First-principles data

Q: What does optB86b-vdW give for a bilayer of α-In2Se3-type In2S3 (fourfold side down) on α-In2Se3-type In2S3 (fourfold side up) midway between AcBbA BcCaB and AcBbA CaAbC stacking (4 GPa out-of-plane compression, bottom-to-top site notation, anions capitalized) (remark: not checked against measurements; a layer's own planes slip at some shifts, so it may keep its form only by symmetry)?
A: The energy (enthalpy) relative to AcBbA BcCaB stacking is 62.23 meV per unit cell and the vertical distance between the nearest atomic planes of adjacent layers is 2.640 Å.